formula	case	functional	remark	gallium-71 quadrupolar coupling C_Q [MHz]
low-density non-crystalline InGaZnO4 (mass density 5.24 g/cm³)	Ga atom (bonded to 4 O; 3.65 Å from the defect) at interstitial H (charge -1; as H on metal; nearest metals Zn at 1.7 Å, Zn at 1.8 Å, Zn at 3.5 Å, Ga at 3.6 Å and In at 3.7 Å)	LAK on r2SCAN geometries	such values missed their lab check; a learned potential made the glass; usually not the lowest form at this charge; includes a lasting rearrangement of the glass	10.1